Calculated properties

r2SCAN predicts that Nb2MoPd (space group P4/mmm) has a computed VBM–CBM gap of 0.0 eV.
r²SCAN+rVV10 predicts that Br<sub>12</sub>Cs<sub>4</sub>Ge<sub>3</sub>Sn (space group Im-3m, #229) has a computed VBM–CBM gap of 0.5 eV.
HSE06 predicts that MgWO4 (space group I41/amd) has a computed VBM–CBM gap of 6.1 eV. Measurements on MgWO4 (wolframite, P2/c) find a band gap of 4.06 eV (direct, optical absorption).
HSE06 gives AgCsS<sub>2</sub>SeZr (space group P2<sub>1</sub>/m, #11) a computed VBM–CBM gap of 1.1 eV.
HSE06 predicts that Na<sub>3</sub>VBr<sub>6</sub> (sodium vanadium bromide) (space group C2, #5) has a computed VBM–CBM gap of 2.7 eV.
HSE06 gives stannous selenide (space group I4/m, #87) a computed VBM–CBM gap of 1.3 eV. Experimentally, SnSe (orthorhombic, Pnma) has a band gap of 0.9 eV.
HSE06 gives Br<sub>2</sub>CdClK (space group P2<sub>1</sub>/m, #11) a computed VBM–CBM gap of 4.2 eV.
HSE06 gives SrGaAsO (space group P63mc) a computed VBM–CBM gap of 2.1 eV.
HSE06 gives CsRb<sub>2</sub>NbTe<sub>4</sub> (cesium rubidium niobium telluride) (space group I-42m, #121) a computed VBM–CBM gap of 1.7 eV.
HSE06 predicts that Ra<sub>3</sub>CoTa<sub>2</sub>O<sub>9</sub> (radium cobalt tantalum oxide) (space group P-3m1, #164) has a computed VBM–CBM gap of 4.0 eV.
HSE06 predicts that CdNa<sub>4</sub>O<sub>6</sub>Te (space group C2, #5) has a computed VBM–CBM gap of 3.6 eV.
HSE06 predicts that RbSn (space group I41/acd) has a computed VBM–CBM gap of 1.2 eV.
r2SCAN gives Rb2Rh(CO3)2 (space group C2/m) a computed VBM–CBM gap of 0.8 eV.
HSE06 gives LiNiP (lithium nickel phosphide) (space group Pnma, #62) a computed VBM–CBM gap of 0.0 eV.
HSE06 gives BaIrO3 (space group C2/c) a computed VBM–CBM gap of 0.2 eV. Experimentally, BaIrO3 (9R, C2/m) has an optical gap of 0.15 eV (single crystal, approximate, gap opening below the 180 K magnetic transition).
r2SCAN predicts that intermetallic Ba<sub>2</sub>CaAu<sub>4</sub>Sn<sub>3</sub> (space group P-4m2, #115) has a computed VBM–CBM gap of 0.0 eV.
r²SCAN+rVV10 predicts that intermetallic In<sub>3</sub>SnBi<sub>2</sub> (space group C2/c, #15) has a computed VBM–CBM gap of 0.0 eV.
r2SCAN predicts that VMo5Ge2 (space group P-4m2) has a computed VBM–CBM gap of 0.0 eV.
HSE06 gives As<sub>2</sub>CeO<sub>8</sub>Sr (space group I-4, #82) a computed VBM–CBM gap of 2.9 eV.
r2SCAN gives intermetallic LaMgNi<sub>2</sub> (space group P6<sub>3</sub>/mmc, #194) a computed VBM–CBM gap of 0.0 eV.
HSE06 gives intermetallic FeNiRh<sub>2</sub> (space group I-4m2, #119) a computed VBM–CBM gap of 0.0 eV.
r²SCAN+U gives InNp2F8 (space group C2/m) a computed VBM–CBM gap of 0.1 eV.
HSE06 predicts that C<sub>3</sub>S<sub>3</sub>Ta<sub>2</sub>Ti<sub>4</sub> (space group C2/c, #15) has a computed VBM–CBM gap of 0.0 eV.
r²SCAN+rVV10 gives As<sub>3</sub>Bi<sub>4</sub>Se (space group Pm, #6) a computed VBM–CBM gap of 0.0 eV.
HSE06 predicts that F<sub>3</sub>O<sub>2</sub>Pd<sub>2</sub> (space group C2/c, #15) has a computed VBM–CBM gap of 0.0 eV.
HSE06 gives Bi2CoRhO6 (space group P21/c) a computed VBM–CBM gap of 0.5 eV.
HSE06 gives C<sub>13</sub>H<sub>15</sub>NO<sub>2</sub> (space group P-1, #2) a computed VBM–CBM gap of 4.0 eV.
HSE06 predicts that MgO<sub>10</sub>P<sub>2</sub>V<sub>2</sub> (space group P1, #1) has a computed VBM–CBM gap of 2.5 eV.
HSE06 gives AmI<sub>2</sub>·2H<sub>2</sub>O (space group C2/c, #15) a computed VBM–CBM gap of 2.5 eV.
HSE06 predicts that KCu<sub>7</sub>S<sub>4</sub> (potassium copper sulfide) (space group P1, #1) has a computed VBM–CBM gap of 1.5 eV.
HSE06 gives C<sub>3</sub>H<sub>9</sub>ClN<sub>4</sub>O<sub>7</sub> (space group P-1, #2) a computed VBM–CBM gap of 3.9 eV.
r²SCAN+rVV10 predicts that TlYCl<sub>6</sub> (thallium yttrium chloride) (space group R-3, #148) has a computed VBM–CBM gap of 2.4 eV.